Computed values

monoclinic FePO4 [P21/c]
functional: r2SCAN+U shifted to the HSE06 gap
refractive index n at 13° from [100] (λ = 589 nm): 1.76
RI at 589 nm (along b): 1.79
refractive index at 44° from [001] at a wavelength of 589 nm: 1.79
experimental value: FePO4 (phase not stated): refractive index 1.77 (at 589 nm, greatest principal value)